With PBE0, we obtain for TiO2 [Pnma] a calculated smallest direct gap of 5.417 eV. As measured, TiO2 (anatase, I41/amd) has a smallest direct gap of 3.5 eV.
Calculations on zinc oxide (ZnO) with GW (G0W0 from PBE) yield a calculated smallest direct gap of 1.761 eV. In experiments on ZnO (P63mc), the band gap is 3.3 eV (298 K).